compound & symmetry & case & functional & remark & surface energy [J/m²] \\
\hline
Ta2Ru & I4/mmm & (001) surface, 9.7 Å film & r²SCAN+SOC & - & 3.86 \\
Pt3Al & Pm-3m & (311) surface, 3.5 Å film & HISS & doubtful: it includes the strain energy of another functional's geometry & 2.21 \\
Zn-Al compound Zn$_4$Al$_3$ & P6$_3$/m, No. 176 & (0001) surface, 4.6 Å film & SevenNet-l3i5 (machine-learned potential) & - & 0.50 \\
CsCdAs (cesium cadmium arsenide) & P4/nmm, No. 129 & (100) surface, 9.2 Å film & PBEsol & - & 0.38 \\
Zr$_2$VN$_3$ (zirconium vanadium nitride) & Immm, No. 71 & (010) surface, 4.5 Å film & LDA & doubtful: it includes the strain energy of another functional's geometry & 1.68 \\
Hf2In4Ga & P4/mbm & (100) surface, 10.0 Å film & PBEsol & - & 1.45 \\
Ti3TaSn2 & P-3m1 & (10-10) surface, 12.1 Å film & r²SCAN & - & 1.76 \\
Co2Pd2Ni & R3m & (11-20) surface, 7.8 Å film & PBEsol & - & 2.10 \\